Calculations on Mo4GeC2P [P-6m2] with SCAN+rVV10 yield a heat of formation of -0.1 eV per atom.